{"compound": "ScRh3B2", "space_group": "P6/mmm", "method": "r2SCAN+SOC", "mean density of states in a window of roughly ±0.2 eV centred on EF [states/eV per atom]": 0.394}
{"compound": "PdGeTe4", "space_group": "P2/m", "method": "rVV10", "remark": "doubtful: it relaxed to a cell whose proportions differ from the given one's by over 8%", "mean density of states in a window of roughly ±0.2 eV centred on EF [states/eV per atom]": 0.544}
{"compound": "Ga3AlN3Sb", "space_group": "Cm", "system": "-2.4% biaxial strain in the (001) plane", "method": "DFT-r2SCAN", "mean density of states in a window of roughly ±0.2 eV centred on EF [states/eV per atom]": 0.043, "strain energy per atom [meV/atom]": 9.754, "average in-plane normal stress (+ tensile, − compressive) [GPa]": -4.587}
{"compound": "Ti7Ir", "space_group": "Pm-3", "method": "DFT-HSE06", "mean density of states in a window of roughly ±0.2 eV centred on EF [states/eV per atom]": 1.395}
{"compound": "Y2Co2RhGe", "space_group": "C2/m", "method": "DFT-PBEsol", "mean density of states in a window of roughly ±0.2 eV centred on EF [states/eV per atom]": 0.869}
{"compound": "ZrW3B4", "space_group": "Pmm2", "method": "GAM", "mean density of states in a window of roughly ±0.2 eV centred on EF [states/eV per atom]": 0.328}
{"compound": "Sc2S", "space_group": "P4/nmm", "system": "biaxially strained by +1.5% in the (100) plane", "method": "WC", "mean density of states in a window of roughly ±0.2 eV centred on EF [states/eV per atom]": 0.849}
{"compound": "SrAuCuGe2", "space_group": "I-4m2", "system": "biaxially strained by +1.5% in the (001) plane", "method": "DFT-HSE06", "mean density of states in a window of roughly ±0.2 eV centred on EF [states/eV per atom]": 0.278, "strain energy per atom [meV/atom]": 3.356, "average in-plane normal stress (+ tensile, − compressive) [GPa]": 1.756}
{"compound": "MgRhCuSn", "space_group": "F-43m", "method": "rev-vdW-DF2", "mean density of states in a window of roughly ±0.2 eV centred on EF [states/eV per atom]": 0.412, "Fermi-surface average of vF [10⁵ m/s]": 7.933}
{"compound": "HfCoNiSi3", "space_group": "R3m", "method": "TM", "mean density of states in a window of roughly ±0.2 eV centred on EF [states/eV per atom]": 0.345}
{"compound": "1T-niobium ditelluride", "system": "uniaxial [11-20] strain of +2.25%, laterally clamped", "method": "r2SCAN+rVV10", "mean density of states in a window of roughly ±0.2 eV centred on EF [states/eV per atom]": 0.653, "Fermi-surface average of vF [10⁵ m/s]": 4.349, "strain energy per atom [meV/atom]": 4.594, "uniaxial stress (tension positive) [GPa]": 2.331}
{"compound": "SrNi2Al", "space_group": "R-3m", "method": "r2SCAN+rVV10", "mean density of states in a window of roughly ±0.2 eV centred on EF [states/eV per atom]": 0.558, "Fermi-surface average of vF [10⁵ m/s]": 4.251}